First-principles data

Task: estimate the harmonic transition-state theory on optB88-vdW//rev-vdW-DF2 result for the reaction Mo(C6H6)* → Mo* + C6H6* on Si-terminated tetragonal MoSi2(112) (remark: the same calculation in rev-vdW-DF2 missed its lab check on barriers; only an estimate, as no saddle converged).
Answer: log10 of the forward rate constant in s⁻¹ (200 °C) -6.2, log10 of the forward rate constant in s⁻¹ (300 °C) -2.7, log10 of the forward rate constant in s⁻¹ (400 °C) -0.2 and log10 of the backward rate constant in s⁻¹ (300 °C, per site at unit coverages) 11.3

Task: estimate the harmonic transition-state theory on optB88-vdW//rev-vdW-DF2 result for the reaction Mo(CH2CHCH2)Cp(CO)2* → Mo(CH2CHCH)Cp(CO)2* + H* on Mo(110) precovered with 1.7 CH2CHCH2 per nm² (1.75 nm² cell) (remark: the same calculation in rev-vdW-DF2 missed its lab check on clean surfaces' barriers; an adsorbed state may be short-lived; may be too fast, as any rise to the separated fragments isn't counted).
Answer: log10 of the forward rate constant in s⁻¹ (200 °C) 9.4, log10 of the forward rate constant in s⁻¹ (300 °C) 10.2 and log10 of the forward rate constant in s⁻¹ (400 °C) 10.7

Q: What does harmonic transition-state theory on RPBE//rev-vdW-DF2 give for Rh(acac)2* → Rh(CH3C(O)CHC(CH2)O)(acac)* + H* on Rh(111) (acac: acetylacetonate)?
A: The log10 of the forward rate constant in s⁻¹ (200 °C) is 10.6, the log10 of the forward rate constant in s⁻¹ (300 °C) is 11.2, the log10 of the forward rate constant in s⁻¹ (400 °C) is 11.6 and the log10 of the backward rate constant in s⁻¹ (300 °C, per site at unit coverages) is 7.8.

Task: estimate the harmonic transition-state theory on optB88-vdW//rev-vdW-DF2 result for the reaction CH3CH* + O* → CH3C* + OH* on Ru(10-15) (remark: the same calculation in rev-vdW-DF2 missed its lab check on barriers).
Answer: log10 of the forward rate constant in s⁻¹ (200 °C, per site at unit coverages) -2.0, log10 of the forward rate constant in s⁻¹ (300 °C, per site at unit coverages) 0.6, log10 of the forward rate constant in s⁻¹ (400 °C, per site at unit coverages) 2.4 and log10 of the backward rate constant in s⁻¹ (300 °C, per site at unit coverages) -0.4